Calculated properties

At the r2SCAN ΔSCF on r2SCAN+rVV10 geometries level, a C atom (in C4H12NSi; bonded to 3 H and C; one of 2 alike) of the adsorbed product of the step O-H* + SiH2(NEt2)2 → O-SiH2(NEt2)* + HNEt2 on α-cristobalite SiO₂(101) surface with 4.9 single silanol groups per nm² (adsorption density 0.61 nm⁻²) (remark: not checked against measurements; the product may have lower forms) shows a core-level C 1s binding-energy shift (relative to C bonded to 3 H and C in gaseous SiH2(NEt2)2) of 0.18 eV, an initial-state part of the C 1s shift (relative to C bonded to 3 H and C in gaseous SiH2(NEt2)2) of 0.71 eV and a final-state (screening) part of the C 1s shift (relative to C bonded to 3 H and C in gaseous SiH2(NEt2)2) of -0.53 eV.